Computed values

crystal; space group; functional; result
KCuNiF6; R-3m; r2SCAN+U; cell volume per atom 12.9 Å³/atom
Li4(BF4)3F; R3; PBE; bulk modulus B 15 GPa